Compound	Space group	System	Method	Shear modulus (Hill average) [GPa]	Young's modulus (Hill average) [GPa]	Energy relative to the unstrained cell [meV/atom]	Mean in-plane stress, positive in tension [GPa]	Poisson's ratio (Hill average)	measured
magnesia	Fm-3m, No. 225	-0.5% (001) biaxial strain	DFT-PBEsol	127.5	302.9	0.493	-1.681	0.188	unstrained MgO (cubic, Fm-3m): Young's modulus = 320 GPa; unstrained MgO (periclase (rocksalt), Fm-3m): shear modulus = 130.2 GPa (298 K, adiabatic); unstrained MgO (rock salt, Fm-3m): Poisson's ratio = 0.18 (293 K)